Computed values

At the r²SCAN+rVV10 level, a C atom (in C2H5S; bonded to 3 H and C) of the adsorbed product of the step EtSH → SEt* + H* (EtSH dissociates at a bond to H) on pristine Mo(110) (surface coverage 0.89 nm⁻²) (remark: the product may have lower forms) shows a bonded C–H distance of 1.09 Å, a bonded C–C distance of 1.51 Å and a height z (z = 0 at the top heavy atom of the adsorbate-free surface) of 3.9 Å.

According to r²SCAN+rVV10, a C atom (in C5H5Ru; bonded to H, 2 C and Ru; one of 5 alike) of the adsorbed product of the step O-H* + RuCp2 → O-Ru(C5H5)* + CpH on α-cristobalite SiO2(101) with 4.9 single silanols per nm² (coverage 0.61 per nm²) (remark: the product may have lower forms) has a bonded C–H distance of 1.08 Å, a bonded C–C distance of 1.44 Å, a bonded C–Ru distance of 2.08 Å and a height z (z = 0 at the top heavy atom of the adsorbate-free surface) of 1.7 Å.

At the r²SCAN+rVV10 level, a C atom (bonded to H and 2 C, and to Si of the surface) of intact adsorbed Pt(MeCp)Me3 on bare Si(100), with buckled dimers (p(2×2)) (coverage 0.85 per nm²) (remark: partly dissociated, with a bond stretched by over 18%; at best metastable, as a reacted form is lower) shows a bonded C–H distance of 1.11 Å, a C-C bond length (min) of 1.47 Å, a maximum C–C bond length of 1.50 Å, a C–Si(surf) bond length of 1.94 Å and a height z (z = 0 at the top heavy atom of the adsorbate-free surface) of 1.5 Å.

According to r²SCAN+rVV10, a C atom (in C13H17Hf; bonded to H, 2 C and Hf; one of 8 alike) of the adsorbed product of the step O-H* + Hf(MeCp)2Me(OMe) → O-Hf(MeCp)2Me* + MeOH on hydroxyl-covered monoclinic HfO2(-111) with OH densities of 2.3 nm⁻² (terminal) and 2.3 nm⁻² (bridging) (surface coverage 0.76 nm⁻²) (remark: the product may have lower forms) has a bonded C–H distance of 1.08 Å, a C-C bond length (min) of 1.41 Å, a maximum C–C bond length of 1.42 Å, a bonded C–Hf distance of 2.53 Å and a height z (z = 0 at the top heavy atom of the adsorbate-free surface) of 3.9 Å.